Relaxed structures from a DFT study of an ordered monolayer of the phosphonic acid C18H39O3P (R-PO(OH)2 → RPO3* + H2, R = octadecyl) on bare Ag(111)

They can include metastable forms, forms that only their symmetry keeps from distorting, and reference structures, such as a clean host or a free molecule. Many lattices were held, and may come from another functional. Learned potentials proposed many of the starting structures, and made any amorphous part.

A slab (12 Ag, 18 C, 37 H, 3 O and 1 P atoms), relaxed in rev-vdW-DF2 with the first 6 atoms held:
71
Lattice="-4.3238 2.4964 0 0 -4.9927 0 0 0 54" pbc="T T F"
Ag 0 -3.328 1
Ag -1.441 -0.832 1
Ag -2.882 1.664 1
Ag -2.883 -1.664 3.354
Ag 0 -1.664 3.354
Ag -1.441 0.832 3.354
Ag -1.512 -2.448 5.705
Ag -2.81 0.048 5.744
Ag -0.002 -0.083 5.751
Ag -0.062 -3.271 7.772
Ag -2.933 1.662 8.335
Ag -1.406 -0.783 8.395
O -3.248 -1.377 9.707
O -1.443 -3.898 9.991
O -0.148 -1.683 10.208
P -0.134 -3.204 10.46
H -2.065 -0.957 12.1
H -4.311 -2.198 12.248
C -4.223 -1.097 12.207
H -0.75 -3.169 12.769
C -2.878 -0.642 12.78
H -2.839 0.464 12.809
H -2.71 -2.327 14.119
H -0.49 -1.118 14.145
C -2.652 -1.222 14.178
H -3.482 -0.918 14.846
C -1.322 -0.828 14.816
H -1.265 0.275 14.906
H -1.165 -2.567 16.092
C -1.108 -1.465 16.19
H -3.27 1.134 16.17
C -4.105 1.409 16.844
H -1.943 -1.182 16.86
H -4.049 -2.482 16.954
H -3.944 -0.349 18.094
C -3.892 0.752 18.207
H -1.731 0.861 18.193
H -0.405 -1.474 18.881
C -2.567 1.129 18.867
H -2.517 -2.763 18.984
H -2.403 -0.635 20.11
H -0.194 -4.411 20.217
C -2.355 0.466 20.228
C -1.033 -4.148 20.891
H -3.193 0.73 20.901
H -0.986 -3.047 21.011
H -0.869 -0.922 22.13
H -2.983 -2.204 22.243
C -0.821 0.178 22.25
C -3.822 -1.941 22.915
H -1.659 0.442 22.924
H -3.774 -0.841 23.037
H -3.664 1.282 24.151
C -3.615 -2.611 24.274
H -1.453 -2.502 24.277
H -0.132 -4.843 24.944
C -2.296 -2.237 24.946
H -2.245 -1.137 25.068
H -2.145 0.985 26.181
C -2.099 -2.908 26.305
H -4.261 -0.305 26.333
H -2.946 -2.646 26.967
C -0.787 -2.531 26.989
H -0.737 -1.43 27.102
H -0.643 -4.286 28.241
C -0.601 -3.187 28.358
H -2.748 -0.566 28.418
H -1.455 -2.92 29.007
C -3.618 -0.294 29.039
H -3.574 0.795 29.205
H -3.501 -0.787 30.017

A slab (12 Ag, 18 C, 37 H, 3 O and 1 P atoms), relaxed in rev-vdW-DF2 with the first 6 atoms held:
71
Lattice="-4.3238 2.4964 0 0 -4.9927 0 0 0 54" pbc="T T F"
Ag 0 -3.328 1
Ag -1.441 -0.832 1
Ag -2.882 1.664 1
Ag -2.883 -1.664 3.354
Ag 0 -1.664 3.354
Ag -1.441 0.832 3.354
Ag -1.518 -2.445 5.706
Ag -2.815 0.052 5.747
Ag -0.008 -0.08 5.758
Ag -0.069 -3.261 7.776
Ag -2.948 1.676 8.346
Ag -1.421 -0.77 8.389
O -3.257 -1.359 9.712
O -1.453 -3.883 9.995
O -0.16 -1.665 10.205
P -0.145 -3.186 10.463
H -2.076 -0.95 12.097
H -4.319 -2.183 12.241
C -4.232 -1.082 12.209
H -0.757 -3.161 12.778
C -2.884 -0.633 12.781
H -2.84 0.472 12.816
H -2.717 -2.328 14.11
H -0.496 -1.121 14.135
C -2.657 -1.223 14.176
H -3.486 -0.921 14.847
C -1.325 -0.833 14.811
H -1.267 0.269 14.906
H -1.165 -2.578 16.079
C -1.107 -1.476 16.18
H -3.27 1.123 16.153
C -4.102 1.396 16.831
H -4.046 -2.496 16.945
H -1.939 -1.195 16.856
H -3.939 -0.367 18.075
C -3.886 0.734 18.191
H -1.725 0.843 18.168
C -2.559 1.108 18.847
H -0.396 -1.492 18.868
H -2.508 -2.785 18.969
H -2.395 -0.663 20.08
H -0.18 -4.45 20.177
C -2.341 0.437 20.202
C -1.012 -4.186 20.858
H -3.174 0.703 20.883
H -0.96 -3.085 20.982
H -0.841 -0.967 22.085
H -2.957 -2.254 22.198
C -0.794 0.133 22.212
C -3.794 -1.989 22.874
H -1.631 0.391 22.89
H -3.743 -0.889 22.997
H -3.634 1.231 24.106
C -3.584 -2.662 24.23
H -1.422 -2.553 24.23
H -0.1 -4.895 24.903
C -2.264 -2.289 24.9
H -2.214 -1.189 25.022
H -2.111 0.933 26.135
C -2.064 -2.96 26.259
H -4.225 -0.359 26.283
H -2.909 -2.698 26.923
C -0.75 -2.584 26.941
H -0.699 -1.483 27.054
H -0.606 -4.341 28.191
C -0.563 -3.241 28.308
H -2.71 -0.625 28.364
H -1.415 -2.974 28.959
C -3.577 -0.351 28.987
H -3.53 0.739 29.152
H -3.459 -0.844 29.965

A slab (12 Ag, 18 C, 37 H, 3 O and 1 P atoms), relaxed in rev-vdW-DF2 with the first 6 atoms held:
71
Lattice="-4.3238 2.4964 0 0 -4.9927 0 0 0 54" pbc="T T F"
Ag 0 -3.328 1
Ag -1.441 -0.832 1
Ag -2.882 1.664 1
Ag -2.883 -1.664 3.354
Ag 0 -1.664 3.354
Ag -1.441 0.832 3.354
Ag -1.454 -2.464 5.705
Ag -0.019 -0.037 5.72
Ag -2.844 -0.003 5.778
Ag -0.122 -3.328 7.923
Ag -2.922 -3.25 8.026
Ag -1.334 -0.886 8.514
O -3.375 -1.315 9.772
O -2.126 0.87 9.916
O -0.325 -1.667 10.43
P -3.327 0.069 10.529
H -4.11 -2.138 12.228
H -1.917 -0.817 12.172
C -2.91 -0.339 12.237
H -2.797 0.606 12.797
C -3.93 -1.274 12.893
H -0.577 -3.249 12.992
H -2.47 -2.258 14.149
C -3.452 -1.756 14.264
H -0.301 -1.079 14.283
H -3.266 -0.886 14.923
C -0.102 -0.217 14.948
H -1.08 0.287 15.084
H -2.943 1.271 16.158
H -0.764 -2.547 16.313
C -3.922 1.771 16.299
H -3.723 -2.361 16.967
C -0.561 -1.691 16.986
H -1.539 -1.191 17.135
H -3.395 -0.216 18.176
H -1.219 -4.032 18.326
C -0.048 -2.213 18.327
C -1.011 -3.184 19.008
H -4.169 1.137 19.003
H -1.986 -2.684 19.167
H -3.842 -1.726 20.183
C -0.494 -3.722 20.342
H -1.665 -0.549 20.333
H -0.287 -2.875 21.025
C -1.458 0.298 21.017
H -2.434 0.799 21.173
H -4.297 1.751 22.198
H -2.121 -2.06 22.349
C -0.948 -0.241 22.352
H -0.74 -4.387 23.035
C -1.917 -1.209 23.027
H -2.894 -0.706 23.174
H -0.438 -2.24 24.225
C -1.414 -1.736 24.37
H -2.585 1.437 24.381
H -1.211 -0.881 25.046
C -2.384 -2.698 25.051
H -3.36 -2.194 25.193
H -0.906 -3.72 26.257
C -1.88 -3.212 26.399
H -3.051 -0.04 26.435
H -1.673 -2.352 27.064
C -2.851 0.828 27.093
H -3.828 1.333 27.224
H -1.383 -0.181 28.316
H -3.552 -1.489 28.521
C -2.354 0.332 28.451
C -3.34 -0.604 29.144
H -2.147 1.202 29.101
H -4.301 -0.097 29.33
H -2.955 -0.96 30.113

A slab (28 Ag, 36 C, 74 H, 6 O and 2 P atoms), relaxed in rev-vdW-DF2 with the first 14 atoms held:
146
Lattice="-10.089 -2.4964 0 0 -4.9927 0 0 0 54" pbc="T T F"
Ag -7.206 -5.825 1
Ag -4.324 -5.825 1
Ag -8.648 -3.328 1
Ag -5.765 -3.328 1
Ag -2.882 -3.328 1
Ag 0 -3.328 1
Ag -1.441 -0.832 1
Ag -8.648 -6.657 3.354
Ag -7.206 -4.161 3.354
Ag -4.324 -4.161 3.354
Ag -1.441 -4.161 3.354
Ag -5.765 -1.664 3.354
Ag -2.883 -1.664 3.354
Ag 0 -1.664 3.354
Ag -8.745 -4.991 5.725
Ag -5.754 -5.004 5.743
Ag -2.945 -5.013 5.728
Ag 0 -4.968 5.731
Ag -7.237 -2.554 5.679
Ag -1.476 -2.551 5.687
Ag -4.357 -2.491 5.812
Ag -7.34 -5.874 7.843
Ag -1.457 -0.921 7.857
Ag -8.742 -3.298 8.119
Ag -5.751 -3.291 8.111
Ag -2.903 -3.31 8.073
Ag -4.276 -5.778 8.364
Ag -9.996 -5.738 8.807
O -6.161 -5.742 9.718
O -7.231 -3.443 9.824
O -0.609 -0.544 9.843
O -1.917 -3.381 10.057
O -3.163 -5.603 10.342
P -7.188 -4.857 10.512
O -8.578 -5.498 10.58
P -1.838 -4.864 10.566
H -5.579 -3.987 11.994
H -0.321 -1.72 12.048
H -5.421 -1.548 11.979
C -6.446 -4.653 12.15
C -1.336 -4.817 12.303
H -0.489 -4.108 12.309
C -5.983 -5.986 12.751
H -7.163 -4.122 12.801
C -0.882 -1.191 12.838
H -2.147 -4.372 12.906
H -6.863 -6.604 13.014
H -1.763 -1.814 13.074
H -4.232 -5.147 13.683
H -4.027 -2.662 13.693
H -9.033 -5.413 13.766
H -9.212 -2.891 13.795
C -5.082 -5.795 13.97
C -10.068 -3.541 14.065
C -4.539 -2.122 14.515
C -9.536 -4.873 14.592
H -5.624 -5.255 14.771
H -5.381 -2.772 14.825
H -0.294 -3.019 14.901
H -0.515 -0.512 14.876
H -7.713 -4.076 15.442
H -2.536 -3.827 15.422
H -2.722 -1.312 15.362
H -7.534 -6.595 15.495
C -3.571 -1.945 15.685
C -8.564 -4.71 15.761
C -3.034 -3.264 16.237
C -8.031 -6.033 16.31
H -4.073 -1.385 16.497
H -8.88 -6.665 16.635
H -9.061 -4.15 16.578
H -3.882 -3.9 16.563
H -6.207 -5.218 17.145
H -1.207 -2.457 17.068
H -1.035 -4.973 17.152
H -6.016 -2.742 17.22
C -2.058 -3.083 17.398
C -7.054 -5.853 17.472
C -1.527 -4.399 17.962
C -6.514 -2.176 18.031
H -2.553 -2.512 18.208
H -7.552 -5.288 18.285
H -2.376 -5.026 18.298
H -7.36 -2.808 18.362
H -9.783 -6.083 18.777
H -4.494 -3.863 18.949
H -9.61 -3.606 18.876
H -4.692 -1.348 18.857
C -0.544 -4.21 19.117
C -5.537 -1.983 19.19
C -0.01 -0.531 19.685
C -4.993 -3.293 19.756
H -1.033 -3.634 19.925
H -6.035 -6.407 20
H -0.858 -1.156 20.028
H -5.836 -3.926 20.093
H -8.264 -2.211 20.492
H -8.093 -4.727 20.604
H -3.171 -2.456 20.575
H -2.964 -4.971 20.682
C -9.113 -2.833 20.837
C -4.013 -3.092 20.913
C -8.579 -4.143 21.411
C -3.464 -4.397 21.486
H -9.601 -7.244 21.643
H -4.512 -2.519 21.72
H -4.306 -5.031 21.827
H -9.427 -4.765 21.761
H -6.741 -3.324 22.208
H -6.568 -5.838 22.337
H -1.642 -3.555 22.298
H -1.443 -1.077 22.432
C -2.486 -4.186 22.642
C -7.589 -3.942 22.559
C -7.055 -5.249 23.141
C -1.94 -0.493 23.23
H -2.985 -3.603 23.442
H -8.075 -3.356 23.362
H -7.904 -5.87 23.49
H -2.783 -1.12 23.579
H -5.216 -4.432 23.936
H -0.115 -4.638 24.026
H -5.038 -1.945 24.093
H -10.025 -4.663 24.19
C -6.068 -5.044 24.289
C -0.96 -0.269 24.381
C -5.543 -6.348 24.885
C -0.415 -1.562 24.985
H -6.554 -4.449 25.086
H -1.454 -4.669 25.176
H -6.397 -1.977 25.22
H -1.257 -2.174 25.362
H -3.73 -5.521 25.72
H -8.658 -3.22 25.733
H -3.537 -3.053 25.886
H -8.492 -5.752 25.954
C -9.502 -3.826 26.116
C -4.582 -1.147 26.055
C -4.066 -2.456 26.647
C -8.971 -5.123 26.721
H -5.093 -5.552 26.84
H -9.978 -3.214 26.904
H -4.897 -3.073 27.027
H -9.788 -5.715 27.166
H -8.226 -4.932 27.511
H -3.368 -2.278 27.48

A slab (28 Ag, 36 C, 74 H, 6 O and 2 P atoms), relaxed in rev-vdW-DF2 with the first 14 atoms held:
146
Lattice="-10.089 -2.4964 0 0 -4.9927 0 0 0 54" pbc="T T F"
Ag -7.206 -5.825 1
Ag -4.324 -5.825 1
Ag -8.648 -3.328 1
Ag -5.765 -3.328 1
Ag -2.882 -3.328 1
Ag 0 -3.328 1
Ag -1.441 -0.832 1
Ag -8.648 -6.657 3.354
Ag -7.206 -4.161 3.354
Ag -4.324 -4.161 3.354
Ag -1.441 -4.161 3.354
Ag -5.765 -1.664 3.354
Ag -2.883 -1.664 3.354
Ag 0 -1.664 3.354
Ag -8.674 -5.044 5.677
Ag -2.91 -5.04 5.683
Ag -0.091 -4.99 5.726
Ag -7.19 -2.504 5.74
Ag -4.381 -2.516 5.73
Ag -1.441 -2.47 5.727
Ag -5.794 -4.984 5.802
Ag -8.767 -3.37 7.844
Ag -2.891 -3.414 7.863
Ag -7.182 -5.777 8.102
Ag -4.339 -5.8 8.054
Ag -0.088 -3.285 8.103
Ag -5.705 -3.274 8.381
Ag -1.329 -0.726 8.81
O -7.598 -3.209 9.718
O -8.669 -5.902 9.807
O -2.05 -2.991 9.839
O -3.356 -0.834 10.033
O -4.6 -3.053 10.361
P -8.619 -2.317 10.51
O -10.008 -2.958 10.595
P -3.274 -2.311 10.564
H -6.994 -6.421 11.96
H -6.841 -3.983 11.987
H -1.728 -4.125 12.058
C -7.861 -2.09 12.136
C -2.753 -2.233 12.292
H -1.909 -1.519 12.277
H -8.568 -6.539 12.787
C -2.285 -3.586 12.844
C -7.393 -3.413 12.754
H -3.559 -1.782 12.897
H -8.27 -4.024 13.04
H -3.159 -4.211 13.101
H -5.628 -2.562 13.645
H -5.431 -5.069 13.715
H -0.518 -2.766 13.761
H -0.338 -0.296 13.788
C -6.477 -3.198 13.958
C -1.37 -3.411 14.058
C -5.935 -4.508 14.527
C -0.836 -4.733 14.606
H -7.007 -2.636 14.751
H -1.682 -5.368 14.931
H -6.778 -5.146 14.858
H -1.898 -2.861 14.863
H -4.113 -3.681 15.349
H -9.096 -6.42 15.435
H -3.922 -1.2 15.444
H -8.922 -3.945 15.518
C -4.959 -4.31 15.686
C -9.947 -7.049 15.767
C -4.418 -5.621 16.253
C -9.413 -3.372 16.329
H -5.456 -3.738 16.494
H -5.264 -6.253 16.589
H -0.35 -3.981 16.579
H -0.172 -1.501 16.667
H -2.591 -4.799 17.071
H -7.581 -2.555 17.144
H -7.402 -5.071 17.24
H -2.414 -2.322 17.174
C -3.439 -5.425 17.41
C -8.429 -3.183 17.483
C -7.893 -4.496 18.049
C -2.905 -1.743 17.982
H -3.934 -4.848 18.215
H -8.919 -2.608 18.293
H -3.754 -2.369 18.323
H -8.74 -5.122 18.39
H -1.072 -0.927 18.792
H -6.063 -3.672 18.862
H -0.904 -3.442 18.899
H -5.874 -6.187 18.962
C -1.922 -1.548 19.135
C -6.909 -4.302 19.202
C -1.39 -2.86 19.707
C -6.367 -5.612 19.77
H -2.411 -0.968 19.941
H -7.4 -3.728 20.013
H -7.211 -6.241 20.113
H -2.24 -3.483 20.051
H -9.643 -4.543 20.511
H -9.476 -7.059 20.628
H -4.539 -4.781 20.578
H -4.342 -2.302 20.696
C -5.383 -5.411 20.922
C -0.404 -2.666 20.857
C -9.961 -6.473 21.434
C -4.838 -1.723 21.499
H -5.876 -4.832 21.729
H -0.89 -2.082 21.663
H -0.721 -4.597 21.784
H -5.682 -2.352 21.845
H -8.124 -5.651 22.229
H -3.013 -0.881 22.304
H -2.818 -3.396 22.445
H -7.949 -3.173 22.364
C -8.972 -6.27 22.581
C -3.857 -1.509 22.651
C -3.313 -2.808 23.242
C -8.435 -2.582 23.166
H -9.458 -5.683 23.383
H -4.353 -5.916 23.451
H -9.282 -3.203 23.521
H -4.156 -3.432 23.595
H -1.483 -1.965 24.033
H -6.6 -1.75 23.953
H -6.405 -4.256 24.112
H -1.31 -4.483 24.21
C -7.445 -2.368 24.311
C -2.33 -2.583 24.391
C -6.906 -3.667 24.906
C -1.792 -3.877 25.001
H -7.933 -6.769 25.109
H -2.821 -1.984 25.183
H -7.751 -4.293 25.254
H -2.638 -4.485 25.373
H -5.09 -2.818 25.715
H -10.037 -5.542 25.762
H -4.883 -5.349 25.882
H -9.883 -3.08 25.995
C -0.798 -3.645 26.139
C -5.932 -3.445 26.064
C -5.394 -4.747 26.652
C -0.28 -4.943 26.755
H -1.278 -3.028 26.921
H -6.438 -2.86 26.854
H -6.211 -5.365 27.06
H -1.105 -0.537 27.191
H -4.674 -4.561 27.465
H -9.633 -7.249 27.553

A slab (28 Ag, 36 C, 74 H, 6 O and 2 P atoms), relaxed in rev-vdW-DF2 with the first 14 atoms held:
146
Lattice="-10.089 -2.4964 0 0 -4.9927 0 0 0 54" pbc="T T F"
Ag -7.206 -5.825 1
Ag -4.324 -5.825 1
Ag -8.648 -3.328 1
Ag -5.765 -3.328 1
Ag -2.882 -3.328 1
Ag 0 -3.328 1
Ag -1.441 -0.832 1
Ag -8.648 -6.657 3.354
Ag -7.206 -4.161 3.354
Ag -4.324 -4.161 3.354
Ag -1.441 -4.161 3.354
Ag -5.765 -1.664 3.354
Ag -2.883 -1.664 3.354
Ag 0 -1.664 3.354
Ag -2.917 -5.074 5.743
Ag -8.697 -5.003 5.723
Ag -5.742 -4.988 5.715
Ag -7.247 -2.513 5.714
Ag -4.389 -2.477 5.671
Ag -1.413 -2.487 5.708
Ag -0.068 -4.999 5.809
Ag -2.904 -3.285 7.784
Ag -7.146 -5.712 7.915
Ag -5.698 -3.273 8.047
Ag -8.744 -3.317 8.059
Ag -0.028 -3.295 8.216
Ag -1.505 -0.825 8.319
Ag -4.352 -5.867 8.69
O -7.228 -3.33 9.727
O -8.416 -6.076 9.832
O -3.904 -3.839 9.801
O -1.348 -4.024 9.976
O -2.512 -1.755 10.223
O -5.892 -6.209 10.306
P -7.247 -1.923 10.434
P -2.614 -3.28 10.501
H -8.746 -4.027 11.756
H -3.794 -5.51 12.017
H -9.746 -2.599 12.059
C -7.603 -2.235 12.167
H -4.886 -4.177 12.34
C -2.79 -3.606 12.292
C -8.829 -3.123 12.389
C -3.91 -4.604 12.635
H -1.813 -3.987 12.633
H -6.701 -2.72 12.58
H -7.708 -6.251 12.672
H -2.954 -2.635 12.792
H -9.986 -5.367 13.487
H -5.003 -1.838 13.824
C -8.92 -3.528 13.856
H -0.941 -1.519 13.945
C -3.919 -4.982 14.12
C -10.054 -4.494 14.165
H -7.961 -3.999 14.153
H -6.026 -5.465 14.279
H -2.949 -5.447 14.385
C -5.051 -5.947 14.489
H -9.015 -2.625 14.492
H -3.994 -4.071 14.746
H -1.032 -4.294 15.285
C -10.016 -4.963 15.615
H -6.137 -3.248 15.618
H -9.038 -5.448 15.809
H -2.026 -2.941 15.832
C -5.019 -1.422 15.947
C -1.045 -3.433 15.982
H -7.129 -1.886 16.145
H -4.048 -1.916 16.149
H -10.051 -4.085 16.289
C -6.153 -2.385 16.311
H -5.052 -5.535 16.62
H -2.078 -0.756 17.079
H -7.216 -4.712 17.412
C -0.94 -3.942 17.415
H -10.051 -6.94 17.552
H -3.038 -4.394 17.679
C -2.06 -4.903 17.794
C -6.083 -2.897 17.752
H -5.109 -3.401 17.911
H -8.189 -3.355 17.988
C -7.212 -3.862 18.122
H -0.935 -3.083 18.114
H -6.091 -2.037 18.451
H -3.083 -2.248 18.868
H -8.261 -6.204 19.208
C -1.933 -5.444 19.214
H -0.956 -0.964 19.323
H -4.031 -5.887 19.488
C -7.112 -4.399 19.552
C -3.056 -1.411 19.592
H -6.138 -4.911 19.681
H -9.215 -4.849 19.818
C -8.239 -5.363 19.929
H -1.909 -4.6 19.931
H -7.099 -3.551 20.264
H -4.082 -3.76 20.659
H -9.278 -2.722 21.004
C -2.923 -1.965 21.006
H -1.948 -2.484 21.105
C -8.119 -5.917 21.349
H -5.021 -2.404 21.288
C -4.047 -2.924 21.385
H -7.145 -6.435 21.459
H -0.131 -3.864 21.632
C -9.246 -6.879 21.73
H -2.892 -1.128 21.73
H -8.092 -5.077 22.072
H -5.076 -5.274 22.47
C -3.908 -3.481 22.798
H -0.192 -1.745 22.814
H -2.934 -4.004 22.89
H -6.005 -3.912 23.1
C -9.113 -2.446 23.146
C -5.033 -4.435 23.191
H -8.14 -2.968 23.242
H -1.123 -0.386 23.449
H -3.866 -2.644 23.521
C -0.15 -0.908 23.537
H -9.075 -6.602 23.87
H -6.048 -1.791 24.323
C -4.879 -4.983 24.607
H -3.907 -5.508 24.69
H -1.175 -3.261 24.655
H -6.976 -5.41 24.931
C -6.001 -5.929 25.027
H -9.12 -4.487 25.038
C -0.002 -1.464 24.954
H -4.824 -4.139 25.321
H -2.1 -1.893 25.278
C -1.126 -2.414 25.367
H -10.038 -3.121 25.673
H -7.022 -3.278 26.184
H -2.162 -4.759 26.508
H -4.867 -1.971 26.544
C -5.845 -1.461 26.454
H -7.945 -6.9 26.833
C -0.968 -2.952 26.789
H -10.083 -5.966 26.872
C -6.966 -2.413 26.866
H -5.804 -5.597 27.153
C -2.092 -3.903 27.199
H -3.069 -3.391 27.186
H -0.921 -2.103 27.495
H -6.822 -2.798 27.888
H -1.938 -4.302 28.214

A slab (16 Ag, 18 C, 37 H, 3 O and 1 P atoms), relaxed in rev-vdW-DF2 with the first 8 atoms held:
75
Lattice="2.8826 4.9927 0 -2.8826 4.9927 0 0 0 54" pbc="T T F"
Ag 0 1.664 1
Ag -1.441 4.161 1
Ag 1.441 4.161 1
Ag 0 6.657 1
Ag 0 3.329 3.354
Ag -1.441 5.825 3.354
Ag 1.441 5.825 3.354
Ag 0 8.321 3.354
Ag -0.001 5.019 5.723
Ag 2.875 5.001 5.67
Ag 1.429 7.471 5.729
Ag -1.414 7.484 5.755
Ag -1.409 4.189 7.934
Ag -0.026 1.71 8.003
Ag 1.402 4.163 7.997
Ag -0.048 6.616 8.767
O 0.458 8.685 9.851
O 0.714 1.246 10.104
O 1.259 5.145 10.14
P 2.76 4.993 10.516
H -0.901 3.805 11.875
C 0.044 9.694 12.288
H -0.619 8.834 12.491
C -1.391 4.368 12.69
H -0.809 5.301 12.805
H 2.521 5.566 12.842
H 0.584 2.648 13.514
H 0.948 7.603 13.811
C -1.336 3.53 13.968
C 0.082 3.134 14.376
H 0.675 4.044 14.596
H -1.826 4.069 14.802
H -0.826 6.314 15.157
H -0.46 1.277 15.342
C 0.12 2.193 15.579
C -1.35 6.792 16.008
H -0.769 7.706 16.242
H -0.405 2.666 16.431
H 0.616 4.983 16.8
H -1.904 4.937 16.977
C -1.324 5.851 17.213
C 0.086 5.456 17.65
H 0.664 6.37 17.893
H -1.852 6.329 18.061
H 2.048 3.645 18.444
H -0.473 3.595 18.606
C 0.105 4.51 18.85
C 1.513 4.114 19.293
H 2.089 5.028 19.541
H -0.429 4.982 19.698
H 0.594 7.299 20.097
H 0.954 2.249 20.24
C 1.527 3.165 20.49
C 0.051 7.766 20.942
H 0.623 8.681 21.196
H 0.987 3.633 21.337
H 2.014 5.963 21.762
H -0.507 5.898 21.883
C 0.059 6.815 22.139
C 1.464 6.429 22.603
H -0.853 2.354 22.859
H -0.491 7.281 22.98
H -2.336 4.642 23.434
H 0.906 4.56 23.539
C 1.466 5.479 23.8
C -0.013 0.106 24.274
H 0.545 1.025 24.542
H 0.909 5.943 24.637
H -0.912 3.292 25.104
H -0.569 8.218 25.198
C -0.008 9.134 25.466
C -1.48 3.767 25.922
H -0.916 4.661 26.236
H 2.32 4.602 26.304
H -1.497 3.064 26.77

A slab (16 Ag, 18 C, 37 H, 3 O and 1 P atoms), relaxed in rev-vdW-DF2 with the first 8 atoms held:
75
Lattice="2.8826 4.9927 0 -2.8826 4.9927 0 0 0 54" pbc="T T F"
Ag 0 1.664 1
Ag -1.441 4.161 1
Ag 1.441 4.161 1
Ag 0 6.657 1
Ag 0 3.329 3.354
Ag -1.441 5.825 3.354
Ag 1.441 5.825 3.354
Ag 0 8.321 3.354
Ag -0.004 5.021 5.721
Ag 2.874 5.004 5.67
Ag 1.427 7.475 5.729
Ag -1.417 7.485 5.754
Ag -1.413 4.193 7.936
Ag -0.032 1.712 8.005
Ag 1.401 4.164 7.993
Ag -0.054 6.625 8.782
O 0.493 8.678 9.872
O 1.278 5.127 10.122
O -2.159 6.234 10.108
P 2.775 4.985 10.518
H -0.903 3.816 11.912
C 0.032 9.697 12.296
H -0.635 8.839 12.496
C -1.408 4.372 12.723
H 2.501 5.573 12.837
H -0.833 5.307 12.855
H 0.558 2.652 13.557
H 0.921 7.596 13.822
C -1.369 3.525 13.995
C 0.047 3.132 14.416
H 0.634 4.045 14.645
H -1.872 4.055 14.827
H -0.857 6.323 15.198
H -0.493 1.269 15.374
C 0.081 2.187 15.617
C -1.388 6.79 16.051
H -0.814 7.706 16.295
H -0.45 2.654 16.469
H 0.586 4.986 16.843
H -1.935 4.923 17.002
C -1.363 5.84 17.248
C 0.048 5.451 17.692
H 0.619 6.367 17.944
H -1.899 6.307 18.097
H 2.021 3.653 18.495
H -0.502 3.58 18.633
C 0.065 4.498 18.887
C 1.473 4.112 19.342
H 2.039 5.029 19.602
H -0.48 4.961 19.733
H 0.561 7.303 20.147
H 0.92 2.236 20.272
C 1.485 3.153 20.533
C 0.009 7.759 20.993
H 0.573 8.676 21.258
H 0.936 3.612 21.378
H 1.98 5.962 21.811
H -0.542 5.879 21.913
C 0.016 6.798 22.181
C 1.421 6.418 22.651
H -0.904 2.345 22.917
H -0.543 7.253 23.023
H -2.371 4.638 23.484
H 0.87 4.538 23.571
C 1.423 5.46 23.842
C 2.825 5.085 24.323
H 0.493 1.013 24.602
H 0.858 5.913 24.68
H -0.949 3.286 25.161
H -0.604 8.193 25.229
C -0.054 9.112 25.508
C -1.527 3.754 25.975
H 2.262 4.568 26.345
H -0.973 4.651 26.296
H -1.547 3.049 26.822

A slab (16 Ag, 18 C, 37 H, 3 O and 1 P atoms), relaxed in rev-vdW-DF2 with the first 8 atoms held:
75
Lattice="2.8826 4.9927 0 -2.8826 4.9927 0 0 0 54" pbc="T T F"
Ag 0 1.664 1
Ag -1.441 4.161 1
Ag 1.441 4.161 1
Ag 0 6.657 1
Ag 0 3.329 3.354
Ag -1.441 5.825 3.354
Ag 1.441 5.825 3.354
Ag 0 8.321 3.354
Ag -1.42 2.491 5.722
Ag 0.008 4.999 5.68
Ag 2.869 5.013 5.721
Ag 1.424 2.476 5.75
Ag -1.397 4.177 7.939
Ag 1.425 4.184 7.998
Ag 0.017 6.639 8.002
Ag 0.002 1.721 8.778
O -2.261 4.687 9.926
O 1.352 3.303 10.127
O 0.76 7.115 10.085
P -0.028 8.384 10.529
H -0.172 0.719 12.054
C 0.14 8.571 12.319
H -1.658 3.475 12.503
C 2.526 4.944 12.827
H -0.358 7.723 12.82
H 1.43 4.915 12.975
H 0.155 2.494 13.714
H -1.435 5.33 13.939
C -2.529 5.375 14.112
C -0.016 1.796 14.558
H 1.781 6.841 14.778
H 0.147 9.648 14.929
H 0.564 4.392 15.373
H -1.021 7.224 15.537
C 0.779 2.275 15.772
C 0.418 3.692 16.219
H -0.663 3.736 16.462
H 0.626 1.573 16.615
H 1.002 6.292 17.025
H 2.308 4.135 17.177
C 1.228 4.176 17.422
C 0.864 5.59 17.872
H -0.216 5.629 18.119
H 1.086 3.473 18.266
H -1.439 3.2 18.677
H -0.126 1.047 18.823
C 1.677 6.077 19.071
C 1.31 7.49 19.523
H 0.231 7.526 19.774
H 1.541 5.373 19.916
H -0.984 5.101 20.331
H 0.322 2.945 20.47
C -0.757 2.983 20.721
C -1.121 4.397 21.175
H -2.2 4.435 21.425
H -0.892 2.279 21.566
H -0.54 6.998 21.996
H 0.773 4.846 22.124
C -0.306 4.879 22.375
C -0.676 6.289 22.836
H -1.755 6.321 23.083
H -0.44 4.171 23.216
H -0.116 8.887 23.672
H 1.214 6.742 23.788
C 0.135 6.768 24.04
C -0.24 8.174 24.51
H 1.565 3.206 24.768
H 0.006 6.055 24.877
H 0.328 0.811 25.344
H -1.23 3.635 25.451
C 0.577 8.658 25.709
C -2.689 5.075 26.161
H 2.017 5.117 26.467
H 0.446 7.948 26.547
H -2.079 5.411 27.014
